Computed values

1. reaction H2* → 2 H* on Si-terminated tetragonal MoSi2(112) precovered with 16.9 Si per nm², 1.24 nm² cell: r2SCAN+rVV10//rev-vdW-DF2 (remark: the same calculation in rev-vdW-DF2 missed its lab check on clean surfaces' barriers; the layer has a lower arrangement that the search missed; the surface itself rearranges; counts from the reactant's rearranged layer) E_TS relative to the gas-phase reactant 0.69 eV, change in apparent activation energy relative to the clean surface, both measured from the gas phase 0.08 eV
2. hydroxylated monoclinic HfO2(-111), with 2.3 terminal OH and 2.3 bridging OH per nm², O atom (bonded to H and C; accepting an H bond from O) of intact adsorbed hexafluoroacetylacetone (enol), coverage 0.76 per nm²: r2SCAN+rVV10 (remark: at best metastable, as a reacted form is lower; a bond of the surface opens) bond length d(O-H) 0.97 Å, bond length d(O-C) 1.43 Å, accepted H-bond length (H···acceptor, O donor) 1.80 Å, Δz above the uppermost heavy atom of the adsorbate-free surface 1.2 Å
3. the gas-phase ion-pair formation e⁻ + InCl2(NHtBu) → InCl(NHtBu)⁺ + Cl⁻ + e⁻: PBE0-D3(BJ)//ωB97X-D3(BJ) (remark: not checked against measurements) thermochemical threshold at 0 K 7.20 eV
4. clean cobalt (0001) surface, reaction [C5H7O2]* + HfCl4 → Cl* + [C5H7O2]HfCl3* at a full inhibitor layer of acetylacetone (enol) (bound by Hacac → C5H7O2* + ½ H2; 2.7 per nm²), less one molecule per cell,, 1.47 nm² cell: r2SCAN+rVV10 (remark: not checked against measurements) E(adsorbed products) − E(separated reactants) -2.27 eV
5. Ti(01-16) surface (P63/mmc), unreconstructed, vicinal to (0001): RPBE on rescaled PBEsol geometries (remark: not checked against measurements) surface energy 1.91 J m-2; vs observed: Ti (phase not stated): mean surface energy = 1.69 J/m² (solid-vapor, at the melting point)
6. gas-phase reaction Ag(hfac)(OH2) → Ag(hfac) + H2O, hfac: hexafluoroacetylacetonato: a collision-limit estimate on ωB97M(2)//PBE0-D3(BJ) (remark: not checked against measurements) upper limit of log10 k∞ (k∞ in s⁻¹) at 200 °C 10.0, upper limit of log10 k∞ (k∞ in s⁻¹) at 300 °C 11.1, upper limit of log10 k∞ (k∞ in s⁻¹) at 400 °C 11.9
7. gas-phase reaction SiMe3(OSiH3) → SiMe2(OSiH3) + Me: ωB97M(2)//PBE0-D3(BJ) BDE at 298 K 399.5 kJ/mol
8. TiN(100), starting from the clean surface, with 2.8 N per nm² each exchanged for 3 F, 0.71 nm² cell: rev-vdW-DF2//r2SCAN+rVV10 (remark: a rebuilt layer, which a real surface needn't reach) φ 4.04 eV, Φ(modified) − Φ(unmodified) 0.85 eV
9. gas-phase reaction Si(CH3)3(N(CH3)2) + Si(OCH3)(OSiH3)3 → Si(CH3)3(OCH3) + Si(OSiH3)3(N(CH3)2), second reactant: a molecular model of a methoxy group; surface modeled: silica: ωB97X-D3(BJ) length of the reacting Si–N bond in the first reactant 1.74 Å, Mayer's bond order for the reacting silicon-nitrogen bond in the first-listed reactant 1.07, Hirshfeld charge of Si in the first reactant 0.41 e, Si–O interatomic distance for the bond undergoing reaction in the second reactant 1.62 Å, MBO of the reacting Si–O bond in reactant 2 1.24, net atomic charge of the reacting Si in reactant 2 by Hirshfeld partitioning 0.6 e
10. clean RuAl(110), surface Ru atom (bonded to 6 Al and 4 Ru, and to 2 C and Ru of the adsorbate; 0.3 Å above the adsorbate-free surface's top heavy atom; one of 2 alike) beside intact adsorbed (2,4-dimethylpentadienyl)(ethylcyclopentadienyl)ruthenium, coverage 1.00 per nm²: r2SCAN+rVV10 (remark: partly dissociated, with a bond stretched by over 18%) distance from Ru to its nearest bonded Al neighbour 2.61 Å, longest Ru–Al bond 2.82 Å, minimum Ru–Ru bond length 2.87 Å, upper end of the Ru–Ru bond-length range 3.23 Å, smallest r(Ru–C) to the adsorbed species 2.16 Å, maximum bond length r_max(Ru–C_ads) 2.25 Å
11. GaAs (F-43m) with Sn replacing 3.7% of the Ga atoms (8.1×10²⁰ cm⁻³), periodic array of neutral dopants, at the undoped r2SCAN lattice, no spin-orbit coupling: LAK on r2SCAN geometries (remark: the same calculation in HSE06 missed its lab check) rigid-band blue shift of the absorption edge of the undoped host at the same electron density 0.661 eV, rigid-band electron optical effective mass of the undoped host at equal carrier density 0.217 mₑ, rigid-band unscreened plasma energy of the pristine host at equal electron density 2.27 eV
12. bimolecular gas-phase abstraction step SiCl3 + TiCl4 → SiCl4 + TiCl3: transition-state theory with Eckart tunneling on PBE0-D3(BJ)//ωB97X-D3(BJ) (remark: not checked against measurements; overstated, as the saddle lies below the reactants) log10(k_∞/cm³ molecule⁻¹ s⁻¹) at 100 °C -14.2, log10(k_∞/cm³ molecule⁻¹ s⁻¹) at 200 °C -14.4, log10(k_∞/cm³ molecule⁻¹ s⁻¹) at 300 °C -14.5, log10(k_∞/cm³ molecule⁻¹ s⁻¹) at 400 °C -14.6
13. amorphous InGaZnO4, O atom (bonded to 2 In, 1 Ga and 1 Zn; 2.94 Å from the defect) at an O vacancy holding one H (charge +1; as H on metal; the missing O was bonded to 1 In and 2 Ga; nearest metals Ga at 1.9 Å, Ga at 2.1 Å, In at 2.3 Å, Zn at 2.8 Å and Zn at 3.1 Å): HSE06 on r2SCAN geometries (remark: such values missed their lab check; a learned potential made the glass; includes a lasting rearrangement of the glass) ¹⁷O quadrupolar coupling constant C_Q -1.88 MHz
14. 4H-SiC (P63mc), O on C's site next to O on C's site, 4H polytype, charge 0, on the C site with 4 Si at 1.88 to 1.90 Å, atom: O with 2 Si at 1.67 to 1.72 Å, part of the defect: r²SCAN ground-state Bader charge of O -1.66 e
15. the gas-phase reaction Pt(MeCp)Me3 + NH3 → PtMe3(NH2) + MeCpH: transition-state theory on PBE0-D3(BJ) (remark: not checked against measurements; the saddle lies below the separated products; the barrier from the reactants' complex may be much higher) log10 of the rate per molecule in s⁻¹ at a co-reactant partial pressure of 100 Pa and 200 °C -10.5, log10 of the rate per molecule in s⁻¹ at a co-reactant partial pressure of 100 Pa and 300 °C -8.3, log10 of the rate per molecule in s⁻¹ at a co-reactant partial pressure of 100 Pa and 400 °C -6.8
16. amorphous SiO2 surface with 4.1 OH nm⁻², etch step (*O)3Si(OH) + HCl(g) → (*O)3SiCl + H2O(g) (HCl replacing OH), at a site where one Si atom starts bonded to O at 1.59, O at 1.61, O at 1.64, O at 1.65 Å, 1.45 nm² cell: ωB97M-V//r2SCAN+rVV10 (remark: r2SCAN+rVV10 missed its lab check on barriers; a lower path may exist; one patch of a glass that a learned potential made; one site of one small amorphous model; the surface is metastable, as it has a lower form) forward activation barrier starting from the adsorbed reactant 1.27 eV, E_TS − E_separated reactants 0.86 eV, E_TS − E_products(ads) 0.62 eV
17. a-In–Ga–Zn–O with cation ratio In:Ga:Zn = 1:3:2, O atom (bonded to 2 Ga and 1 Zn; 2.57 Å from the defect) at an O vacancy holding one H (charge +1; as H on metal; the missing O was bonded to 2 In, 1 Ga and 1 Zn; nearest metals Ga at 1.7 Å, In at 2.1 Å, In at 2.6 Å, Zn at 2.6 Å and Ga at 3.7 Å): LAK on r2SCAN geometries (remark: such values missed their lab check; a learned potential made the glass) ¹⁷O quadrupolar coupling constant C_Q 4.08 MHz
18. w-GaN:Lu with Lu at 41.7% of cation sites, stress-free, one quasi-random Ga28Lu20N48 cell, single domain: r²SCAN (remark: not checked against measurements) elastic tensor component C11 242 GPa, elastic tensor component C12 126 GPa, elastic tensor component C13 120 GPa, elastic tensor component C33 199 GPa, elastic tensor component C44 67 GPa
19. bare Si(001)-2×1 surface, reaction SiHCl3(g) → SiCl3* + H* (dissociative adsorption) at neighbouring atoms of two dimers in one row (bare Si and bare Si), 2.36 nm² cell: transition-state theory on rev-vdW-DF2//r2SCAN+rVV10 (remark: r2SCAN+rVV10 missed its lab check on barriers; the path was followed in a higher electronic state) log10 of the gas-surface reaction rate in s⁻¹ per free site at a reactant gas pressure of 1 Torr and 400 °C 2.3, log10 of the gas-surface reaction rate in s⁻¹ per free site at a reactant gas pressure of 1 Torr and 600 °C 2.2, log10 of the gas-surface reaction rate in s⁻¹ per free site at a reactant gas pressure of 1 Torr and 800 °C 2.1, log10 of the gas-surface reaction rate in s⁻¹ per free site at a reactant gas pressure of 1 Torr and 1000 °C 2.1, log10 k_ads→TS (k in s⁻¹) at 400 °C 10.8, log10 k_ads→TS (k in s⁻¹) at 600 °C 11.2
20. gaseous SiH3(OiPr), name: isopropoxysilane: ωB97M-V//ωB97X-D3(BJ) E(cation, optimized) − E(cation, neutral geometry) -0.50 eV
21. oxygen ad-atom on a free-standing GaS sheet one layer thick: HSE (remark: the same atoms are lower as another defect; such sites, shapes and spins missed their lab check) vertical height of O above the outermost atomic layer of the monolayer, charge state 0 0.38 Å, Bader charge of O for the defect in charge state 0 -1.28 e, total magnetic moment (spin only) in charge state -1 1 μB, nearest-neighbour O–S distance in charge state -1 1.59 Å, vertical height of O above the outermost atomic layer of the monolayer, charge state -1 0.52 Å, Bader charge of O for the defect in charge state -1 -1.28 e
22. 2H-MoS2 (P63/mmc), Ti-C pair (Ti_Mo–C_S), 2H polytype, at the measured lattice, charge -1, Cs symmetry, local vibrational mode: the highest of 3: r²SCAN harmonic vibrational frequency 651 cm⁻¹, harmonic vibrational wavenumber after ¹²C → ¹³C isotopic substitution of the defect's C 629 cm⁻¹
23. sapphire (Al2O3), O-site H: r²SCAN (remark: may be far off, from a poor partition) Q_Bader(H), q = +1 -0.83 e, Q_Bader(H), q = 0 -0.88 e, Q_Bader(H), q = -1 -0.86 e
24. AlN(10-10) with NH2 and H coadsorbed one per site on all first-layer Al and N atoms respectively, gain peak (mostly the antisymmetric C-H stretch of CH3 bonded to C) in the infrared difference spectrum (after less before, reacting groups only, field normal to the surface, 20 cm-1 line width) of the step N-H* + Hf(NEtMe)4 → N-Hf(NEtMe)3* + HNEtMe, 0.9 nm² cell: r2SCAN+rVV10 (remark: not checked against measurements; noisy force constants; the product may have lower forms) increase in infrared intensity per cell (equivalent single line of the same height) 27 km/mol